Calculated properties

crystal; space group; case; functional; remark; result
B20 NiSi; P2_13, cubic; (001) surface, film 4.5 angstroms in thickness; DFT-r2SCAN; -; density of states within about 0.2 eV of the Fermi level 0.384 states/eV per atom
orthorhombic AsNbPTa; Imm2, orthorhombic; (100) surface, film 6.7 angstroms in thickness; DFT-PBE; -; density of states within about 0.2 eV of the Fermi level 0.622 states/eV per atom
orthorhombic Ag2Sr; Imma, orthorhombic; (110) surface, film 4.1 angstroms in thickness; PBE+D3(BJ); -; density of states within about 0.2 eV of the Fermi level 0.346 states/eV per atom
monoclinic GePdPtSi; P2_1/m, monoclinic; (010) surface, film 7.2 angstroms in thickness; DFT-r2SCAN; -; density of states within about 0.2 eV of the Fermi level 0.338 states/eV per atom
B2 LuAu; Pm-3m; (110) surface, 20.0 Å film; AM05; -; density of states within about 0.2 eV of the Fermi level 0.574 states/eV per atom
ScAu3; P63/mmc; (0001) surface, 7.2 Å film; DFT-PBEsol; doubtful; density of states within about 0.2 eV of the Fermi level 0.653 states/eV per atom
ScSb; -; (001) film, about 12 Å thick, with Y for the outermost Sc; PW91; -; density of states within about 0.2 eV of the Fermi level 0.195 states/eV per atom
delafossite PdCoO2; R-3m; -; DFT (LDA); doubtful; density of states within about 0.2 eV of the Fermi level 0.148 states/eV per atom
orthorhombic CHf2N2Ti; Imm2, orthorhombic; -; WC; -; density of states within about 0.2 eV of the Fermi level 0.319 states/eV per atom
trigonal CuFeSe2; P3m1, trigonal; -; DFT-PBE; -; "density of states within about 0.2 eV of the Fermi level 1.036 states/eV per atom; mean Fermi velocity 1.889 10⁵ m/s; spin polarisation near the Fermi level -37.64 %; largest spin moment on one atom 3.108 μB"
CuO; -; (101) surface slab, around 8 angstroms thick, outermost oxygen swapped out for sulfur; AM05; doubtful: the cells may be in different spin or electronic states, so their differences needn't come from the stated change; "density of states within about 0.2 eV of the Fermi level 0.501 states/eV per atom; spin polarisation near the Fermi level 4.46 %; largest spin moment on one atom 0.198 μB"
orthorhombic MoSi6W2; Fmmm, orthorhombic; (100) surface, film 6.8 angstroms in thickness; WC; -; density of states within about 0.2 eV of the Fermi level 0.679 states/eV per atom
Zn; -; (10-10) surface slab, thickness t ≈ 11 Å; MS2; -; density of states within about 0.2 eV of the Fermi level 0.277 states/eV per atom
V2CN; P4/mmm; (110) surface, 4.1 Å film; DFT-PBE; -; density of states within about 0.2 eV of the Fermi level 1.022 states/eV per atom
hexagonal BRh; P6_3/mmc, hexagonal; (10-10) surface, film 8.7 angstroms in thickness; DFT-PBEsol; -; density of states within about 0.2 eV of the Fermi level 0.230 states/eV per atom
rutile O2V; P4_2/mnm, tetragonal; (001) surface, film 4.3 angstroms in thickness; DFT (LDA); -; "density of states within about 0.2 eV of the Fermi level 0.414 states/eV per atom; spin polarisation near the Fermi level 96.56 %; largest spin moment on one atom 0.899 μB"
NbO4Ti; -; (100) surface slab, ~10 Å thick ({110} of the parent tetragonal lattice), outermost O replaced by S; PBEsol+U; -; "density of states within about 0.2 eV of the Fermi level 0.344 states/eV per atom; spin polarisation near the Fermi level 26.48 %; largest spin moment on one atom 0.879 μB"
monoclinic CuNi; C2/m, monoclinic; (110) surface, film 9.5 angstroms in thickness; DFT-PBEsol; -; "density of states within about 0.2 eV of the Fermi level 1.200 states/eV per atom; spin polarisation near the Fermi level -62.19 %; largest spin moment on one atom 0.525 μB"
Ta2NbC3; P-3m1; (10-10) surface, 8.2 Å film; DFT-PBEsol; -; density of states within about 0.2 eV of the Fermi level 0.368 states/eV per atom
orthorhombic IrO4Ti; Cmmm, orthorhombic; (100) surface, film 9.6 angstroms in thickness; RPBE; -; density of states within about 0.2 eV of the Fermi level 0.629 states/eV per atom
tetragonal Ag2NiSn; P4/nmm, tetragonal; (100) surface, film 6.3 angstroms in thickness; WC; -; density of states within about 0.2 eV of the Fermi level 0.634 states/eV per atom
alpha-MoSi2; I4/mmm, tetragonal; (001) surface, film 11.8 angstroms in thickness; LDA (VWN); -; density of states within about 0.2 eV of the Fermi level 0.380 states/eV per atom
rock-salt LuBi; Fm-3m; (001) surface, 15.5 Å film; revPBE; -; density of states within about 0.2 eV of the Fermi level 0.137 states/eV per atom
MnP-type PtSi; -; (100) surface, film 5.6 angstroms in thickness; DFT-PBEsol; -; density of states within about 0.2 eV of the Fermi level 0.553 states/eV per atom